Calculated properties

a regular O atom (as a self-trapping site) near the interface of amorphous HfO2 on amorphous In3GaZn2O8 (interface 2, depth 4.3 Å into a-In3GaZn2O8, 3 indium neighbors) was studied in DFT-r2SCAN (remark: one site in one model; shallow levels aren't counted), where its stable charge across the gap of amorphous In3GaZn2O8 equals 0.00 e.
Within DFT-r2SCAN, Ga_Al defect near the interface between amorphous Al2O3 and the amorphous In3GaZn2O8 beneath it (interface 2, depth 2.3 Å into a-Al2O3, 4 oxygen neighbors) (remark: one site in one model; shallow levels aren't counted) is found to have a stable charge across the gap of amorphous In3GaZn2O8 of 0.00 e.